* cubic Y2O3 [Ia-3], N on O's site next to interstitial H, charge +1, spin 1/2, about C1 symmetry, nucleus: Y with 5 O at 2.19 to 2.34 Å, 1 N at 2.40 Å and 1 H at 2.66 Å, 2.4 Å from the atom with the most spin: HSE06 (remark: this charge is never the stable one; the isotropic part lacks core polarization) isotropic ⁸⁹Y hyperfine coupling a 5.19 MHz, axial ⁸⁹Y hyperfine coupling b (A∥ = a + 2b) -0.88 MHz